Simulation summary

Task: estimate the rev-vdW-DF2 with HSE06 band edges result for W on Mo's site in 2H-MoSe2 [P63/mmc] (with the pure elements as reservoirs) (remark: not checked against measurements).
Answer: energy of defect formation with the Fermi level at the gap centre 0.37 eV and preferred defect charge q with the electron chemical potential at mid-gap 0.00 e

Task: estimate the HSE result for Au replacing Zr in HfZrO₄ (HZO) [P2₁] (an ordered alloy, with the pure elements as reservoirs) (remark: a hybrid suits this metal reservoir poorly; not checked against measurements).
Answer: energy of defect formation with the Fermi level at the gap centre 11.61 eV, preferred defect charge q with the electron chemical potential at mid-gap -1 e, formation energy at the VBM for charge state +1 11.69 eV, formation energy at the VBM for charge state 0 13.02 eV, formation energy at the VBM for charge state -1 14.48 eV and formation energy at the VBM for charge state -2 17.45 eV

Task: estimate the r2SCAN+rVV10 with HSE06 band edges result for vanadium replacing W in 2H-tungsten diselenide (with the pure elements as reservoirs) (remark: not checked against measurements).
Answer: energy of defect formation with the Fermi level at the gap centre -0.83 eV and preferred defect charge q with the electron chemical potential at mid-gap -1 e

Q: What does rev-vdW-DF2 with HSE06 band edges give for the F interstitial in monoclinic arsenic selenide [P2₁/c] (with the pure elements as reservoirs) (remark: a lower state may be missing; not checked against measurements)?
A: The energy of defect formation with the Fermi level at the gap centre is -2.02 eV and the preferred defect charge q with the electron chemical potential at mid-gap is -1 e.

Q: What does rev-vdW-DF2 with HSE06 band edges give for the Mo interstitial in cubic diamond (carbon) (with the pure elements as reservoirs) (remark: a lower state may be missing; not converged with the cell's size; not checked against measurements)?
A: The energy of defect formation with the Fermi level at the gap centre is 19.03 eV and the preferred defect charge q with the electron chemical potential at mid-gap is 0.00 e.

Q: What does rev-vdW-DF2 with HSE06 band edges give for H on F's site in rhombohedral YOF [R-3m] (with the pure elements as reservoirs) (remark: not checked against measurements)?
A: The energy of defect formation with the Fermi level at the gap centre is 5.03 eV and the preferred defect charge q with the electron chemical potential at mid-gap is 0.00 e.

Task: estimate the HSE result for Li replacing Si in beta-silicon nitride (with the pure elements as reservoirs) (remark: not checked against measurements).
Answer: energy of defect formation with the Fermi level at the gap centre 3.85 eV, preferred defect charge q with the electron chemical potential at mid-gap -3 e, formation energy at the VBM for charge state +3 6.75 eV, formation energy at the VBM for charge state 0 7.96 eV, formation energy at the VBM for charge state -1 8.79 eV and formation energy at the VBM for charge state -2 10.26 eV

Task: estimate the rev-vdW-DF2 with HSE06 band edges result for the Ta interstitial in 4H-silicon carbide (with the pure elements as reservoirs) (remark: a lower state may be missing; not checked against measurements).
Answer: energy of defect formation with the Fermi level at the gap centre 9.50 eV and preferred defect charge q with the electron chemical potential at mid-gap 2 e

Task: estimate the r2SCAN+rVV10 with HSE06 band edges result for interstitial F in zinc-blende InP [F-43m] (with the pure elements as reservoirs) (remark: a lower state may be missing; not checked against measurements).
Answer: energy of defect formation with the Fermi level at the gap centre -2.60 eV and preferred defect charge q with the electron chemical potential at mid-gap -1 e

Q: What does rev-vdW-DF2 with HSE06 band edges give for the Ru interstitial in zinc-blende boron nitride (with the pure elements as reservoirs) (remark: a lower state may be missing; an unsure finite-size correction; not checked against measurements)?
A: The energy of defect formation with the Fermi level at the gap centre is 17.58 eV and the preferred defect charge q with the electron chemical potential at mid-gap is 2 e.

Q: What does rev-vdW-DF2 with HSE06 band edges give for the Al interstitial in ferroelectric lithium niobate [R3c] (with the pure elements as reservoirs) (remark: a lower state may be missing; the guest may have taken a host atom's site; not checked against measurements)?
A: The energy of defect formation with the Fermi level at the gap centre is -5.31 eV and the preferred defect charge q with the electron chemical potential at mid-gap is 3 e.

Task: estimate the r2SCAN with HSE06 band edges result for Re replacing Mg in rock-salt magnesium oxide (with the pure elements as reservoirs) (remark: not checked against measurements).
Answer: energy of defect formation with the Fermi level at the gap centre 5.86 eV and preferred defect charge q with the electron chemical potential at mid-gap 2 e

Task: estimate the r2SCAN with HSE06 band edges result for the Pd interstitial in β-gallium(III) oxide (with the pure elements as reservoirs) (remark: a lower state may be missing; not checked against measurements).
Answer: energy of defect formation with the Fermi level at the gap centre 3.70 eV and preferred defect charge q with the electron chemical potential at mid-gap 1 e

Q: What does rev-vdW-DF2 with HSE06 band edges give for Al replacing Mo in molybdenite (molybdenum disulphide) [P6₃/mmc] (with the pure elements as reservoirs) (remark: not checked against measurements)?
A: The energy of defect formation with the Fermi level at the gap centre is 2.76 eV and the preferred defect charge q with the electron chemical potential at mid-gap is -1 e.

Task: estimate the r2SCAN with HSE06 band edges result for Sb replacing Ga in GaAl₇N₈ [Cm] (an ordered alloy, with the pure elements as reservoirs) (remark: an unsure finite-size correction; not checked against measurements).
Answer: energy of defect formation with the Fermi level at the gap centre 4.33 eV and preferred defect charge q with the electron chemical potential at mid-gap 2 e

Q: What does r2SCAN with HSE06 band edges give for Sb on Al's site in α-Al2O3 [R-3c] (with the pure elements as reservoirs) (remark: not checked against measurements)?
A: The energy of defect formation with the Fermi level at the gap centre is 8.48 eV and the preferred defect charge q with the electron chemical potential at mid-gap is 2 e.